{"formula": "free-standing (100) slab of monoclinic (P21/c) HfO2 with 6 cation layers", "case": "with 2 adsorbed NH3 per face in a 27 Å² surface unit cell", "xc": "r2SCAN on r2SCAN+rVV10 geometries", "remark": "not checked against measurements; sensitive to the arrangement of H", "vacuum-level difference ΔE_vac between the two sides (absolute value) [eV]": 0.02}
{"formula": "a free-standing (101) film of 5 cation layers cut from tetragonal (P42/nmc) ZrO2", "case": "indexed on a 3.6 × 3.6 × 5.2 Å cell, with 4 HF taken up on each face per 45 Å² cell", "xc": "r2SCAN+rVV10", "remark": "not checked against measurements; sensitive to the arrangement of H", "vacuum-level difference ΔE_vac between the two sides (absolute value) [eV]": 0.01, "Δ(E_vac − E_VBM) relative to the bare film (bulk VBM, mean of the two faces) [eV]": -0.17}
{"formula": "free-standing (-111) slab of monoclinic (P21/c) Hf0.5Zr0.5O2 with 5 cation layers", "case": "3 NH3 adsorbed on each side of the slab per 44 Å² cell, alternating Hf and Zr cation planes", "xc": "r2SCAN on r2SCAN+rVV10 geometries", "remark": "not checked against measurements; sensitive to the arrangement of H", "vacuum-level difference ΔE_vac between the two sides (absolute value) [eV]": 0.02}